Simulation summary

PET-OMat-S (machine-learned potential) predicts that ordered Sc₀.₆Al₀.₄N [R3̄m] ((0001)-plane biaxial strain: -4.5%) has an energy relative to the unstrained structure of 74.11 meV atom⁻¹ and a ⟨σ∥⟩ (tension positive) of -27.54 GPa.

PET-OMAD-S (machine-learned potential) predicts that Zr3WRu2Si3 [Amm2] (-1.5% biaxial strain in the (001) plane) has an atomic volume of 15.5 Å³ per atom.

DFT (PBEsol) predicts that CsAg2SbTe4 [I-42m] has an enthalpy of formation of -0.15 eV atom⁻¹.

rev-vdW-DF2 gives Cd1 S2 Sn1 [P4mm] (under 0.5 GPa pressure) a volumetric strain of -2.105 %.

PET-OMat-S (machine-learned potential) gives Co1 Hf2 Ru3 Si4 [C222] a lowest Γ-point phonon frequency excluding acoustic modes (imaginary reported as negative) of 55.71 cm⁻¹.

MS2 gives Ga2Se2Te [R3m] (remark: doubtful: it includes the strain energy of another functional's geometry) an enthalpy of formation of -0.32 eV atom⁻¹.

MACE-MPA-0 (machine-learned potential) gives O8 Sb1 Si2 Ta1 [I4̄m2] an atomic volume of 11.6 Å³ per atom.

PBE+D3(BJ) predicts that Bi1 S1 Sb1 Te2 [R3m] ((0001)-plane biaxial strain: -2%) has an atomic volume of 28.9 Å³ per atom.

PBE0@PBE predicts that a sheet of Mo3Se5Te has a computed minimum direct energy gap of 2.451 eV.

PET-MAD-S 1.6+D3(BJ) (machine-learned potential) gives Ga4TeSe2S [P3m1] an enthalpy of formation of -0.62 eV atom⁻¹.

DFT (PBE) predicts that Na2InAlCl6 [P4/mmm] (remark: doubtful: it includes the strain energy of another functional's geometry) has an enthalpy of formation of -1.31 eV atom⁻¹.

DFT (r2SCAN) predicts that ordered Sn₀.₅Ge₀.₅O₂ [Pnc2] ((001)-plane biaxial strain: -1.5%) has an atomic volume of 10.4 Å³ per atom.

DFT (r2SCAN) gives Ag1 Co4 Rh1 [P6̄] an electronic density of states near the Fermi level (within about 0.2 eV) of 0.731 states/eV per atom, a spin polarization around the Fermi energy of -60.60 % and a largest on-site spin moment of 2.042 μB.

SevenNet-0 (machine-learned potential) predicts that Mn3 Pt1 [P4̄m2] ((001)-plane biaxial strain: -2.25%) (remark: doubtful) has an energy relative to the unstrained structure of 8.874 meV atom⁻¹ and a ⟨σ∥⟩ (tension positive) of -5.721 GPa.

DFT (PBEsol) gives ordered Ga₀.₅Al₀.₅As [R3m] (remark: doubtful) an εs of 13.8.

DFT (LDA) predicts that Nb2 Ta1 W2 [I4/mmm] (using the TaW₂Mo₂ cell parameters) has an electronic density of states near the Fermi level (within about 0.2 eV) of 0.647 states/eV per atom.